Computed values

We ran hybrid DFT (HSE06) on $\mathrm{Va_{Ba}}^{0}$ (3-fold site) in monoclinic Ba$_{2}$ZnAsSb [#11] (30-site supercell, all Δμ = 0 relative to the elemental phases) (remark: doubtful: it includes the strain energy of another functional's geometry) and found that its E$_{f}$ is 5.1 eV.

When $\mathrm{B_{i}}^{0}$ in tetragonal ZrCoCu$_{2}$ [#139] (36-site supercell, all Δμ = 0 relative to the elemental phases) is calculated with DFT (PBEsol), the E$_{f}$ is 0.6 eV.